Computed values

Q: What does LAK give for W2Mo4AlGa in Pmmm (remark: doubtful: it includes the strain energy of another functional's geometry)?
A: The ΔH_mix relative to WMo₂Al (P42/mmc) and WMo₂Ga (P42/mmc) is -0.944 meV per atom.